Formula & Space group & Theory & Result \\
\hline
lithium cadmium chloride (Li₂CdCl₄) & Imma & r2SCAN+rVV10 & volume 21.1 Å^3/atom \\
W5BP3 & P63/mcm & GGA-PBE & theoretical density 13.89 g/cm³; energy above the lowest-energy combination of other phases 298 meV per atom; cohesion energy 6.59 eV atom⁻¹; total DOS at the Fermi energy 0.61 per eV per atom \\
cubic perovskite rubidium magnesium fluoride & - & HSE06 hybrid DFT & computed smallest direct gap 9.60 eV; theoretical density 4.07 g/cm³ \\
BeK₂Si₅S₁₂ & P1 & r2SCAN+rVV10 & formation enthalpy -0.99 eV atom⁻¹ \\